First-principles data

Compound; Space group; Case; Functional; Remark; Result
C2 on O/Ru(0001) at an O precoverage of 13.8 atoms/nm²; -; 1.02 nm² of surface per periodic cell; rev-vdW-DF2; -; "net Bader charge on the adsorbate -0.49 e; work function change on adsorption 0.10 eV; highest harmonic wavenumber of the adsorbate 1448 cm-1"
gas-phase reaction C₂H₅Cl⁻ (weakly bound complex) → CH₂Cl⁻ + CH₃; -; parent molecule: chloroethane; ωB97M-V//ωB97X-D3(BJ); not checked against measurements; dissociation energy at 0 K 3.29 eV
clean NiSi(010) surface (indexed in Pnma with b as the shortest axis); -; "F atom (bonded to Si of the surface; one of 2 alike) of reacted XeF2 (split into Xe (on Ni) and 2 × F (on Si)), surface concentration Γ = 0.89 nm⁻²"; PBEsol ΔSCF on r²SCAN+rVV10 geometries; "its lab check passed, but had no case like this; the thin slab distorts; the surface is metastable, as it has a lower form; other products may be lower"; core-level F 1s binding energy (from the Fermi level, calibrated to one measured line) 685.07 eV
W; Im3̄m; Li replacing W at the coherent twin interface with (112) twin plane; r2SCAN; "not checked against measurements; the reference site may not be converged"; "segregation energy (on the site nearest the fault plane, negative if bound) 0.190 eV; segregation energy (on the lowest site near the fault, negative if bound) -0.282 eV"